Calculated properties

crystal & method & remark & dissociation energy at 0 K [eV] \\
\hline
the gas-phase dissociation Mo(CF3)Cl5⁻ → MoCl5⁻ + CF3 & ωB97M-V//ωB97X-D3(BJ) & not checked against measurements; far from the other functionals & 0.69 \\
gas-phase dissociation PHMe⁺ → PH + CH3⁺ & ωB97M-V//ωB97X-D3(BJ) & not checked against measurements & 4.11 \\